Simulation summary

beta-SiC, H at an interstitial site paired with a Si vacancy (Hᵢ–V_Si), 3C polytype, charge 0, spin 3/2, about C3v symmetry, nucleus: C with 4 Si at 1.88 to 1.89 Å, 2.91 Å from the atom with the most spin, mean of 6 alike
functional: r2SCAN on HSE06 geometries
remark: a state with opposed spins is lower; not HSE06's ground state
net spin on the atom (in its Voronoi cell): 0.044 electrons